At the LDA level, Na substituting for Hf in HfNi2Si2 (I4/mmm) (1 in 5) (remark: doubtful: it includes the strain energy of another functional's geometry) shows a ΔE<sub>sub</sub> of 2.75 eV. According to r2SCAN, a magnesium substitutional on iron (next to 8 Fe) in D03 Fe<sub>3</sub>Ga (1-in-24 replacement) has a ΔE<sub>sub</sub> of 1.34 eV.